Simulation summary

Crystal, Case, Theory, Remark, E_form per atom (vs. bulk metal) [eV], "per-atom atomisation energy of the adsorbed cluster into gas-phase atoms, leaving the clean slab [eV]", "E_frag (4 + 2 atoms, fragments adsorbed) [eV]", "E_frag (3 + 3 atoms, fragments adsorbed) [eV]"
"a 6-atom Ta cluster on bare Si(100), with buckled dimers (p(2×2))", "lowest form found, unreacted with the surface", r2SCAN+rVV10, "this method missed its lab check; an atom lies within the surface; a larger cell may hold a lower, longer shape; rests on an intact structure that is metastable against reacting with the surface; the flat form isn't level", 1.02, 7.29, 1.28, 1.91